Simulation summary

Within PBEsol, an adsorbed Ti monomer on Pt(111) stretched biaxially by 3% is found to have an adatom–Pt bond length (shortest) at the most stable site of 2.32 Å, a Δz from the clean surface's topmost atom, at the most stable binding site of 1.35 Å, a Bader charge at the most stable site of 1.37 e, an absolute Hirshfeld spin moment of the adatom at its most stable site of 0.00 Bohr magnetons and an E$_{hcp}$ − E$_{fcc}$ of -0.077 eV.